Simulation summary

BaSr2BiI3 [P4/mmm, #123] / hybrid DFT (HSE06) / calculated min. direct gap: 1.39 eV / calculated electronic band gap E_g with SOC included: 1.02 eV / D_calc: 4.65 g/cm³ / decomposition energy ΔE_d (compound minus competing phases): 18 meV/atom
SrZn2As2 [P-3m1, #164] / hybrid DFT (HSE06) / calculated min. direct gap: 1.15 eV / calculated electronic band gap E_g with SOC included: 1.04 eV